crystal, symmetry, case, functional, remark, result
scheelite-type KRuO₄, -, "Sr_K, on 1 of 4 sublattice sites", r²SCAN, doubtful, density of states within about 0.4 eV of the Fermi energy 0.375 states/eV per atom; spin polarisation in the vicinity of the Fermi level 92.39 %; net spin magnetisation per cell 5 μ_B
ZrRhAl₅, P4/mmm, "Rhᵢ⁰, 28-atom supercell", HSE06, -, density of states within about 0.4 eV of the Fermi energy 0.225 states/eV per atom
Bi₃Sb₂Te₂, C2/m, "(100)-oriented surface, 21.6 Å thick film", LDA, -, density of states within about 0.2 eV of the Fermi energy 0.324 states/eV per atom
Hf2Ta2TeS3Se4, Cm, -, LDA, doubtful: it includes the strain energy of another functional's geometry, enthalpy of mixing ΔH_mix from the P2/m end members HfTaS₂Se₂ and HfTaTe₂Se₂ 5.736 meV per atom
L12 Ni3Sn, Pm-3m, "Ca substituting for Ni, 16.7% Ca", PBEsol, -, density of states within about 0.4 eV of the Fermi energy 0.777 states/eV per atom
AgCu4In, F-43m, "neutral Ag-on-Cu antisite, 24-atom cell", HSE06, -, density of states within about 0.4 eV of the Fermi energy 0.279 states/eV per atom
In₂Ga₂N₃As, R3m, "(112̄0)-oriented surface, 7.1 Å thick film", r²SCAN, -, average nearest-neighbor distance 2.011 Å; geometric slab thickness excluding atomic radii 6.798 Å; minimum nearest-neighbour distance 1.849 Å
ScIn₂Hf₄N₇, C2/m, -, HSE06, -, density of states within about 0.4 eV of the Fermi energy 0.127 states/eV per atom
TiS3, Cmcm, "sheet, 1 layer", HSE06+D3, -, average nearest-neighbor distance 2.227 Å; thickness d from the bottommost to the topmost atom 5.633 Å; a-axis lattice constant 3.379 Å; cell length b 4.962 Å
Zr₂ZnIn, Pmmm, "(110)-oriented surface, 7.4 Å thick film", r²SCAN, -, density of states within about 0.2 eV of the Fermi energy 1.192 states/eV per atom
LaCo₂Ga₅, Immm, "(010)-oriented surface, 10.2 Å thick film", PBEsol, -, vacuum work function 4.06 eV
CaYIr, F4̄3m, "(110)-oriented surface, 16.6 Å thick film", HSE06, -, vacuum work function 2.99 eV
Ba4SSe3, R-3m, "neutral Ba vacancy (next to 3 S and 3 Se), 32-atom cell, from the pure elements", PBEsol, -, formation energy 7.08 eV
Ba₂AgSbO₆, I4/m, "(100)-oriented surface, 8.4 Å thick film", PBEsol, -, electron affinity 5.45 eV
TiPt2Cu, P4/mmm, -, MACE-MPA-0 (machine-learned potential), -, lowest zone-center optical phonon frequency (negative if imaginary) 93.48 cm^-1
CoNi₄, C2/m, "(100)-oriented surface, 7.1 Å thick film", MEAM (force field), -, surface energy 1.96 J m-2